formula & symmetry & functional & calculated bandgap [eV] & lab value \\
\hline
Ga2SrO4 & C2 & DD-RSH-CAM with spin-orbit coupling & 6.62 & Ga2SrO4 (phase not stated): optical gap = 4.7 eV (optical absorption) \\
ordered K0.2Na0.8Cl & R-3m & r2SCAN+rVV10 & 5.83 & - \\
hexagonal La2O3 & - & HSE & 5.29 & band gap = 5.5 eV \\
AuK3Ge4 & Pmmn & HSE & 1.19 & - \\
BeGeP2 & I-42d & HSE & 1.60 & - \\
Al2Fe3Si & P-3m1 & r²SCAN & 0.00 & - \\
NiCu2TeO6 & Ibca & r2SCAN+U & 1.85 & - \\
Sb2TeSe2 & R3m & G0W0 with spin-orbit coupling & 0.28 & - \\